DFT results

r²SCAN run on K3RuO4F [I4/mcm, #140] finished: formation energy relative to the convex hull = 29 meV/atom, cohesive energy per atom = 4.14 eV/atom, mass density = 3.20 g/cm3
r²SCAN run on monoclinic red prussiate of potash finished: CBM effective mass = 26.00 m_e
r2SCAN+U shifted to the HSE06 gap run on TbCu3Fe4O12 [Im-3] (remark: 4f levels left out) finished: n(0) = 2.83, high-frequency dielectric constant ε∞ = 7.99, refractive index at 589 nm = 4.03, energy at which direct absorption first reaches 1 per micrometre = 2.07 eV, calculated blueshift of the absorption onset from the bandgap = 0.00 eV, energy at which direct absorption first reaches 10 per micrometre = 2.20 eV
r²SCAN run on RbKGa3 [I4/mmm] finished: mn* parallel to the (001) plane = 0.19 m_e, me* along c = 0.41 m_e
HSE06 run on CaLaFeTaO6 [Pc, #7] finished: calculated bandgap energy = 3.1 eV
r²SCAN run on CaCuSb [P-6m2, #187] finished: CIE L* = 76, color coordinate a* = -1, b* value = -1, C* = 1
r²SCAN run on LaCu8Zn4 [I4/mmm, #139] finished: mean atomic volume = 14 Å³/atom
r2SCAN+rVV10 shifted to the HSE06 gap run on KBa3NpS6 [R-3c, #167] finished: RI at 589 nm (polarization ⊥ c) = 2.59, n (E ∥ c, λ = 589 nm) = 2.51
HSE06 run on NaRhSeS [R3m] finished: calculated direct gap Eg^dir = 1.95 eV, calculated band gap in the presence of spin-orbit coupling = 1.72 eV
r²SCAN run on La2ZnGa [P4/mmm, #123] finished: Zn NQCC (absolute value) = 1.57 MHz, highest nuclear quadrupole resonance frequency of zinc = 0.470 MHz, Ga-site Vzz = 1.29 ×10²¹ V/m², ηQ(Ga) = 0.00, Ga NQCC (absolute value) = 5.33 MHz, highest nuclear quadrupole resonance frequency of gallium = 2.66 MHz
r²SCAN run on CuHfF6 [Fm-3m, #225] finished: mean atomic volume = 16 Å³/atom
r²SCAN run on Pb2Sb2O7 [Ima2] finished: mh* along b = 1.5 m_e, hole effective mass along [001] = 5.9 m_e, hole effective mass along the a axis = 9.0 m_e
r2SCAN+U run on Zn2CoTa2O8 [C2/c, #15] finished: C11 = 206 GPa, C12 = 119 GPa, C13 = 82.3 GPa, C22 = 278 GPa, C23 = 131 GPa, C33 = 262 GPa
r2SCAN+U run on Ra2FeTaO6 [Fm-3m, #225] finished: average Bader volume per Ra atom = 23.1 Å3, average Bader volume per Fe atom = 8.1 Å3, average Bader volume per Ta atom = 9.0 Å3, average Bader volume per O atom = 12.6 Å3
r²SCAN run on Sc3TaCo4 [Pmmm, #47] finished: mean atomic volume = 15 Å³/atom
r²SCAN run on LiTaTe3O12 [P1, #1] finished: Li-site Vzz = 0.121 ×10²¹ V/m², ηQ(Li) = 0.22, Li NQCC (absolute value) = 0.117 MHz, highest nuclear quadrupole resonance frequency of lithium = 0.059 MHz, Ta-site Vzz = -9.00 ×10²¹ V/m², ηQ(Ta) = 0.21
r²SCAN run on Ba9Pb3N2 [P-3m1, #164] finished: electron occupation of the 5p subshell per barium atom = 6.0, centre of gravity of the occupied Ba 5p states with respect to the Fermi energy = -14.13 eV, electron occupation of the 6s subshell per lead atom = 1.8, centre of gravity of the occupied Pb 6s states with respect to the Fermi energy = -7.64 eV, electron occupation of the 6p subshell per lead atom = 4.2, centre of gravity of the occupied Pb 6p states with respect to the Fermi energy = -0.86 eV
r²SCAN run on ordered Mg0.75Zn0.25S [P-43m, #215] finished: CBM effective mass = 0.27 m_e
r2SCAN+rVV10 run on C12H8N6 [P21/c, #14] finished: mh* along b = 2.6 m_e, hole effective mass along the a axis = 11 m_e
r²SCAN run on CaCuIn4 [Cmcm, #63] finished: C44 = 22.6 GPa, C55 = 36.5 GPa, C66 = 19.3 GPa
r²SCAN run on Mg4Pt2InAl [P-6m2] finished: CIE L* = 80, color coordinate a* = -7, b* value = 8, C* = 10
r²SCAN run on SrIrGa [C2/m] finished: ⟨q_Bader⟩(Sr) = 1.35 e, ⟨q_Bader⟩(Ir) = -1.37 e, ⟨q_Bader⟩(Ga) = 0.02 e
r²SCAN run on LiCaP [Pnma, #62] finished: shear modulus G = 40.2 GPa, elastic modulus (E) = 95.4 GPa, negative ratio of transverse to axial strain = 0.19, mass density = 2.27 g/cm3, bulk modulus under hydrostatic loading = 48.4 GPa, A^U = 0.81
r2SCAN+rVV10 run on K8AuI3Br4 [R-3m, #166] finished: mean atomic volume = 38 Å³/atom